| Compound | Space group | Case | Theory | Remark | Mean electron effective mass [electron masses] | experiment |
|---|---|---|---|---|---|---|
| Be10ZnCdO12 | P1 | +3% biaxial strain in the (010) plane | PBE | - | 0.56 | - |
| Sc2InAl3Cd3O12 | Cm | - | LDA | - | 0.37 | - |
| CrFeCl₃Br₃ | No. 146 | - | r2SCAN+rVV10 | doubtful | 4.83 | - |
| K2TeI6 | Fm-3m | - | vdW-DF | - | 0.27 | - |
| ZrSn₃S₈ | No. 166 | under uniaxial strain of -3% in the [0001] direction | RPBE | - | 0.17 | - |
| ZnSnO₂ | No. 99 | - | r2SCAN+D3(BJ) | - | 0.53 | - |
| LaCuOSe | P4/nmm | -1% biaxial strain in the (110) plane | LDA (VWN) | - | 0.55 | - |
| Mg₂Zn₅O₇ | No. 8 | -1.2% biaxial strain parallel to (001) | PBEsol | - | 0.21 | - |
| B₂NP | No. 115 | - | r2SCAN+SOC | - | 0.28 | - |
| GeSi₃O₈ | No. 12 | +2% strain along [001], no Poisson relaxation | PBE | - | 0.41 | - |
| Pb4GeSe3Te2 | Cm | on the lattice of Pb4SnSe3Te2 | r2SCAN | - | 0.24 | - |
| Bi₅Sb₃Se₁₂ | No. 6 | [100], [010] shear strain component = +5.4% | r2SCAN+D3(BJ) | - | 0.35 | - |
| W₂MoO₉ | No. 65 | +2.25% biaxial strain parallel to (001) | PBE | doubtful: the gap is so narrow that the bands may be inverted | 0.24 | - |
| Ta₂O₅ | No. 25 | under uniaxial strain of -2.4% in the [010] direction | PBEsol | - | 0.59 | - |
| Ge₅Si₉ | No. 8 | [001], [010] shear strain component = +1.2% | PBE | - | 0.26 | - |
| AgLiTaNbO₆ | No. 146 | - | PBE | - | 1.80 | - |
| BaSrHfTiO₆ | No. 129 | - | r2SCAN | doubtful | 0.73 | - |
| Sn2GeSiN4 | Pmc21 | - | r2SCAN+rVV10 | - | 0.28 | - |
| chalcopyrite AgAlTe₂ | - | +0.75% biaxial strain parallel to (001) | PBE | - | 0.10 | - |
| GaVO₄ | No. 65 | at 15 GPa | PBEsol | - | 0.76 | - |
| Cs₂PbO₃ | No. 63 | +3% biaxial strain parallel to (001) | PBE | - | 0.46 | - |
| NaLaZr2O6 | P4/mmm | at 4 GPa | PBE | doubtful | 0.63 | - |
| AlGaAsP | No. 25 | - | r2SCAN | doubtful | 0.38 | - |
| ZrSiN₂O | No. 9 | - | PBEsol | - | 2.19 | - |
| Sc4GaB2N7 | Cm | - | PBE | doubtful | 0.93 | - |
| Ca₆N₂PSb | No. 123 | - | PBEsol | - | 0.20 | - |
| Pb₂TiSnO₆ | No. 107 | at 3 GPa | PBE | doubtful: the cell's symmetry or starting geometry may have kept it from a lower structure | 0.56 | - |
| Y₂O₃ | No. 167 | +1.5% biaxial strain parallel to (0001) | PBEsol | - | 0.48 | - |
| SiO₂ | No. 5 | - | PBE | - | 0.58 | SiO2 (amorphous): electron mass 0.5 m_e (film, tunnelling effective mass, thermally grown thin oxide, Fowler-Nordheim tunnelling) |
| PbGeO₃ | No. 63 | - | PBE+D3 | - | 0.61 | - |
| ZnCdGa₄Se₈ | No. 5 | - | PBEsol | - | 0.13 | - |
| B₄N₃P | No. 8 | [010], [100] shear strain component = +3.6% | r2SCAN | doubtful | 0.54 | - |